Simulation summary

Within r2SCAN, Ti$_{5}$NbC$_{5}$ (titanium niobium carbide) (C2/m) is found to have an absorption cross section per unit volume of a small sphere in water from 400 to 700 nm of 14 μm²/μm³ and an absorption cross section per unit volume of a small sphere in water from 700 to 1350 nm of 5.2 μm²/μm³.
the Mg-Pt-Ga compound Mg$_{6}$Pt$_{5}$Ga (Immm) was studied in r2SCAN, where its absorption cross section per unit volume of a small sphere in water from 400 to 700 nm equals 21 μm²/μm³ and its absorption cross section per unit volume of a small sphere in water from 700 to 1350 nm equals 3.8 μm²/μm³.